Simulation summary

Within r2SCAN, the recoil ejection of Zn from the surface of non-crystalline InGaZnO4 with OH, rearranged, then with 3.4 chlorine per nm² replacing OH (outward normal kick, Zn site with 3 Zn-O and 1 Zn-Cl bonds to the surface, 1.79 Å down from the uppermost atom, 1.16 nm² surface cell at 0 K) (remark: a learned potential made the glass) is found to have an average Zn-O bond length to the surface before the kick of 1.98 Å, a Zn–Cl bond length to the surface before the recoil of 2.32 Å, a Bader charge on the kicked Zn atom before the kick of 1.25 e, a pre-recoil average Bader net charge of the chlorine atoms bonded to it of -0.60 e and a pre-recoil average Bader net charge of the oxygen atoms bonded to it of -1.26 e.
The recoil ejection of Zn from the surface of adsorbate-free ZnO(10-10) (wurtzite) (Zn atom 0.34 Å below the topmost atom, with 3 Zn-O bonds to the surface, recoil along the outward surface normal, 1.34 nm² cell, 0 K) was studied in r2SCAN, where its average Zn-O bond length to the surface before the kick equals 1.90 Å, its Bader charge on the kicked Zn atom before the kick equals 1.22 e and its pre-recoil average Bader net charge of the oxygen atoms bonded to it equals -1.24 e.